formula, symmetry, case, theory, remark, result
SiC, P63mc, "interstitial Al at the Si core of the basal 30° Shockley partial, 4H polytype, Burgers vector 1/3⟨1-100⟩, line along ⟨11-20⟩, glide plane (0001), core structure: glide set, with its core atoms paired along the line, one defect per 12.3 Å of line", DFT-r2SCAN, this method missed its lab check in Si, binding energy to the dislocation (positive = attractive) at a Fermi level 0.44 eV above the VBM 1.35 eV; binding energy to the dislocation (positive = attractive) at a Fermi level 2.44 eV above the VBM 3.09 eV
the aqueous equilibrium [HfF3(OH)(H2O)2] + HF + H2O ⇌ [HfF4(H2O)4], -, -, ωB97M-V/SMD//B3LYP-D4 with 12 explicit outer waters plus a DLPNO-CCSD(T) correction found without them, "not checked against measurements, and ωB97M-V/SMD's mean absolute error on binding constants is 2.5 log units", base-10 logarithm of the equilibrium constant at 25 °C 4.0
cubic ZrN, "Fm3̄m, no. 225", "cadmium impurity atoms dissolved, rich limits from the elemental reference phases or the onset of spontaneous vacancy formation, neglecting secondary compound phases", RPBE on r2SCAN geometries, the same calculation in r2SCAN missed its lab check, "equilibrium E_a for Zr-vacancy-assisted diffusion from the ground-state site, Zr-rich 5.66 eV; activation energy for N-vacancy-mediated diffusion at equilibrium under Zr-rich conditions, referenced to the most stable site 5.03 eV; activation energy for Zr-vacancy-mediated diffusion at equilibrium under N-rich conditions, referenced to the most stable site 3.69 eV; equilibrium E_a for N-vacancy-assisted diffusion from the ground-state site, N-rich 10.94 eV"
α-cristobalite SiO₂(101) with a single-silanol density of 4.9 nm⁻², -, "band of the antisymmetric C-H stretch of CH3 bonded to Si (6 modes per cell) at the reacting site before the step O-SiMe3* + HfCl4 → O-HfCl3* + SiMe3Cl (earlier: SiMe3(NMe2) binds at O-H and loses NMe2 as HNMe2), slab model with a cell area of 1.6 nm²", r2SCAN+rVV10, not checked against measurements, surface-normal component of the infrared intensity per cell 17 km/mol
(2×1) Si(100) with one chlorine atom chemisorbed on each atom of the surface dimers, -, "etch step Cl2(g) → Cl (held as an anion, near the surface but with no covalent bond to it) + Cl (on the site's own Si and its neighbour Ge), with the surface's Si-Ge parted (the first reaction of Cl2 near the Si-Ge back bond of (*Ge)2(*GeCl)SiCl; Ge in place of three of the site's Si neighbours), lateral cell size: 1.18 nm²", transition-state theory on r2SCAN+rVV10, this method missed its lab check on barriers; another bond may react more easily, "log10 reaction rate (s⁻¹ per free site, from gas, 1 Torr, 25 °C) -5.0; log10 reaction rate (s⁻¹ per free site, from gas, 1 Torr, 250 °C) -1.8; log10 reaction rate (s⁻¹ per free site, from gas, 1 Torr, 600 °C) 0.0; log10 of the rate constant in s⁻¹ for reaction from the adsorbed state at 25 °C 1.6; log10 of the rate constant in s⁻¹ for reaction from the adsorbed state at 250 °C 6.0"
bare monoclinic ZrO2(-111), -, "surface Zr atom (bonded to 6 O, and to N of the adsorbate; 0.8 Å below the adsorbate-free surface's top heavy atom; one of 2 alike) beside intact adsorbed Zr(NEtMe)4, coverage 0.75 per nm²", r2SCAN+rVV10, -, shortest Zr–O bond 2.08 Å; largest bonded Zr–O distance 2.35 Å; Zr–N(ads) bond length 2.33 Å
cubic NiAl, "Pm3̄m, no. 221", "Ru_Ni–O_Ni pair (with O off-center), isostructural with CsCl, 108 sites per supercell, pair at 3.37 Å with a nominal site separation of 4.05 Å, coordination shells sharing 3 host atoms, 4 aluminum and 1 nickel atoms around the oxygen", DFT-r2SCAN, not checked against measurements; may include binding to the vacancy beside O, binding energy of the complex (positive if association is favoured) 0.089 eV
O-deficient orthorhombic Pca2_1 Hf₀.₅Zr₀.₅O₂ with uncompensated vacancies on 1.56% of the O sites, -, "(111) film with ε_xx = ε_yy = -2% in the film plane, one Hf₁₆Zr₁₆O₆₃ SQS supercell, all polar units switched together via the tetragonal phase", r2SCAN+rVV10, -, transition-state volume per cation 33.15 Å³; theoretical bandgap (at the transition state) 1.67 eV
θ-Al₂O₃, -, "H–Mg complex (Hᵢ–Mg_Al), charge +1, spin 1/2, on the Al site with 6 O at a mean 1.93 Å, about C1 symmetry, nucleus: O with 2 Al at 1.73 Å and 1 Mg at 1.94 Å, 2.82 Å from the atom with the most spin", PBEsol on HSE06 geometries, "HSE06, which gave the structure, may spread the hole too far", ¹⁷O Fermi contact term -2.85 MHz; ¹⁷O anisotropic HFCC A_aniso (A∥ = A_iso + 2A_aniso) -7.37 MHz; e²qQ/h for ¹⁷O 2.54 MHz; Voronoi spin population of the atom 0.047 electrons
bare β-Si3N4(0001), -, "Si atom (bonded to 2 H and 2 I) of intact adsorbed SiH2I2, coverage 0.67 per nm²", PBEsol ΔSCF on r2SCAN+rVV10 geometries, "its lab check passed, but had no case like this; the surface is metastable, as it has a lower form; at best metastable, as a reacted form is lower", binding energy E_b of the silicon 2p3/2 level with respect to the vacuum level of the surface without adsorbates (calibrated to one measured line) 107.71 eV; Si 2p3/2 BE shift from the substrate signal 0.98 eV
polar orthorhombic (Pca21) Hf₀.₅Zr₀.₅O₂ with Sr on 3.12% of the cation sites and compensating vacancies on 1.56% of the O sites, -, "ε = -1% (biaxial), (111) film, Zr₁₆Hf₁₅SrO₆₃ SQS supercell, uniform P reversal, spacer and polar layers trading places", HSE06 on r2SCAN+rVV10 geometries, not checked against measurements, "transition-state energy for polarization switching, relative to the initial polar state 50.4 meV per formula unit"
cyclo[CCH2CH2CHCHCH2CH2CH] adsorbed on Ir(111) precovered with 3.9 N per nm², -, 1.03 nm² cell, RPBE//rev-vdW-DF2, "the same calculation in rev-vdW-DF2 missed its lab check on clean surfaces; the layer rearranges into a higher form than its reference, and a lower one may exist", formation energy ΔE_f with respect to gaseous CH₄ and H₂ 10.02 eV; change in E_ads with respect to the pristine surface (positive = less strongly bound) 0.65 eV